Computed values

[r²SCAN+U] K₂NaNpBr₆ (space group P2₁/c, monoclinic): theoretical band gap = 2.8 eV
[HSE06] Eu(OH)F (space group C2/m, monoclinic): theoretical band gap = 1.8 eV
[r²SCAN] Hf₂ON₂ (space group C2/m, monoclinic): theoretical band gap = 2.4 eV
[HSE06] Na₂LiSbCl₆ (space group R3, rhombohedral): theoretical band gap = 4.3 eV
[r²SCAN] K₂Li₁₄Pb₃O₁₄ (space group Immm, orthorhombic): theoretical band gap = 2.6 eV
[HSE06] Ba5As3 (space group C2/m): theoretical band gap = 0.0 eV
[r²SCAN] V₄GaC₂Sb (space group P-6m2, hexagonal): theoretical band gap = 0.0 eV
[HSE06] KV(HPO₃)₂ (space group Cmc2₁, orthorhombic): theoretical band gap = 3.0 eV
[HSE06] CuGaGeS4 (space group I-4): theoretical band gap = 2.8 eV
[r²SCAN] La₂Pd₉Al (space group Cmmm, orthorhombic): theoretical band gap = 0.0 eV
[HSE06] C₃H₄CuN₃S (space group P2₁/c, monoclinic): theoretical band gap = 3.8 eV
[HSE06] Na3NdEr2Se6 (space group C2/m) (remark: 4f levels left out): theoretical band gap = 2.6 eV
[HSE06] CsPm(SO₄)₂ (space group P-3, trigonal) (remark: 4f levels left out): theoretical band gap = 7.3 eV
[r²SCAN+U] CoPuF₅ (space group C2/c, monoclinic): theoretical band gap = 1.2 eV
[HSE06] ScPSe₃S (space group P-1, triclinic): theoretical band gap = 2.0 eV
[HSE06] Y₂GeNbN₅ (space group Cmc2₁, orthorhombic): theoretical band gap = 1.1 eV